{"compound": "alpha-Co2Si", "method": "r²SCAN", "worst-axis resistivity scaling figure of merit ρ0 × λ [×10⁻¹⁶ Ω m²]": 24.0, "spin polarization of the current [%]": 28}
{"compound": "NiZr6N3", "space_group": "P21/m", "method": "r²SCAN", "worst-axis resistivity scaling figure of merit ρ0 × λ [×10⁻¹⁶ Ω m²]": 48.6}
{"compound": "In5Se", "space_group": "P4/mmm", "method": "r²SCAN", "worst-axis resistivity scaling figure of merit ρ0 × λ [×10⁻¹⁶ Ω m²]": 28.9}
{"compound": "InRh5Y6", "space_group": "Immm", "method": "r²SCAN", "worst-axis resistivity scaling figure of merit ρ0 × λ [×10⁻¹⁶ Ω m²]": 14.5}
{"compound": "Mo3HoB7", "space_group": "Pnma", "method": "r²SCAN", "worst-axis resistivity scaling figure of merit ρ0 × λ [×10⁻¹⁶ Ω m²]": 32.6}
{"compound": "Pd8MgTe2", "space_group": "C2/m", "method": "r²SCAN", "worst-axis resistivity scaling figure of merit ρ0 × λ [×10⁻¹⁶ Ω m²]": 28.6}
{"compound": "ZnAu4Y2Si3", "space_group": "P-4m2", "method": "r²SCAN", "worst-axis resistivity scaling figure of merit ρ0 × λ [×10⁻¹⁶ Ω m²]": 21.2}
{"compound": "MgGaGe", "space_group": "R-3m", "method": "r²SCAN", "worst-axis resistivity scaling figure of merit ρ0 × λ [×10⁻¹⁶ Ω m²]": 38.3}
{"compound": "Ir9Fe2Cr", "space_group": "P4/mmm", "method": "r²SCAN", "worst-axis resistivity scaling figure of merit ρ0 × λ [×10⁻¹⁶ Ω m²]": 18.4}
{"compound": "AlCuNi6", "space_group": "P4/mmm", "method": "r²SCAN", "worst-axis resistivity scaling figure of merit ρ0 × λ [×10⁻¹⁶ Ω m²]": 9.35, "spin polarization of the current [%]": 31}
{"compound": "RhBi3O7", "space_group": "C222_1", "method": "r²SCAN", "worst-axis resistivity scaling figure of merit ρ0 × λ [×10⁻¹⁶ Ω m²]": 38.9}
{"compound": "Ga2Cu3Sr", "space_group": "P6/mmm", "method": "r²SCAN", "worst-axis resistivity scaling figure of merit ρ0 × λ [×10⁻¹⁶ Ω m²]": 15.0}
{"compound": "AlCo2Er2", "space_group": "Immm", "method": "r²SCAN", "worst-axis resistivity scaling figure of merit ρ0 × λ [×10⁻¹⁶ Ω m²]": 25.3}
{"compound": "Ni2MgLa2", "space_group": "Cmmm", "method": "r²SCAN", "worst-axis resistivity scaling figure of merit ρ0 × λ [×10⁻¹⁶ Ω m²]": 22.3}
{"compound": "SnPtSc", "space_group": "P-62m", "method": "r²SCAN", "worst-axis resistivity scaling figure of merit ρ0 × λ [×10⁻¹⁶ Ω m²]": 198}
{"compound": "Cs2K(CO3)2", "space_group": "C2/m", "method": "r²SCAN", "worst-axis resistivity scaling figure of merit ρ0 × λ [×10⁻¹⁶ Ω m²]": 174, "spin polarization of the current [%]": -100}